Within rev-vdW-DF2, the reaction Ti(N(CH3)2)2Cp(NH)* → Ti(N(CH3)2)Cp(NH)* + N(CH3)2* on N/Ti-terminated TiN(100) is found to have a Ti-N distance in the transition state (breaking bond) of 2.72 Å, a magnitude of the transition state's imaginary frequency (rigid slab) of 77 cm-1, a net Bader charge on the adsorbate in the transition state of -0.83 e and a zero-point correction to the forward barrier of 0.01 eV.